{"formula": "diffusive transport of carbon along the Σ3[1-10](111) symmetric tilt GB in tungsten (bcc)", "xc": "RPBE", "remark": "the same calculation in r2SCAN missed its lab check", "ΔE for moving the solute from its most stable bulk W site to the segregation site (negative = downhill) [eV]": -2.89}